Calculated properties

- β-Si$_{3}$N$_{4}$(0001) surface with 6.0 NH$_{2}$ and 6.0 NH groups per nm², etch step (*N)2(*NH)SiF + CHF3(g) → (*N)2SiF2 + *NH(CHF2) (CHF3 breaking the Si-N back bond (to *NH)), A = 1.50 nm² per surface cell: rev-vdW-DF2//r2SCAN+rVV10 (remark: not checked against measurements) E$_{ads}$ before reaction (negative = bound) -0.29 eV, reaction energy ΔE$_{r}$ from the isolated reactants to the product 2.74 eV